Simulation summary

At the DFT-PBEsol level, tetragonal TiAgZnIn (P4mm, No. 99) shows a bulk resistivity at room temperature of 20.4 μΩ-cm.

At the DFT-PBEsol level, rhombohedral Sr2CuGa (R3m, No. 160) shows a bulk resistivity at room temperature of 46.6 μΩ-cm.

At the DFT-r2SCAN level, tetragonal Ca2AgAl7 (P-4m2, No. 115) (with the lattice vectors of La2AgAl7) shows a bulk resistivity at room temperature of 19.6 μΩ-cm.

At the DFT-PBEsol level, trigonal PtAl3 (P-3m1, No. 164) (with the lattice vectors of CuAl3) shows a bulk resistivity at room temperature of 7.3 μΩ-cm.

According to DFT-r2SCAN, Sr2PtCu3 (R-3m) (on the lattice of Sr2PtPd3) has a bulk resistivity at room temperature of 65.6 μΩ-cm.

According to DFT-r2SCAN, cubic LiAg (Fd-3m, No. 227) has a bulk resistivity at room temperature of 8.5 μΩ-cm.

At the DFT-r2SCAN level, monoclinic HfNbTi2C4 (P2/m, No. 10) shows a bulk resistivity at room temperature of 17.1 μΩ-cm.

At the DFT-PBEsol level, tetragonal LaNiGa3 (I4mm, No. 107) shows a bulk resistivity at room temperature of 23.1 μΩ-cm.